orthorhombic ordered Zr0.5Ti0.5GeO4 (space group Immm, no. 71) | SCAN (remark: doubtful: it includes the strain energy of another functional's geometry) | ΔH_f: -2.67 eV per atom